First-principles data

alpha-NaOH [#63], started as P21/m by GW (G0W0 from PBE) => calculated direct gap Eg,dir 5.618 eV
TiWO5 [Pmm2], on the lattice of HfWO5 by DFT-PBE => average nearest-neighbor distance 1.863 Å, mean distance between the titanium site and the 5 closest atoms 1.961 Å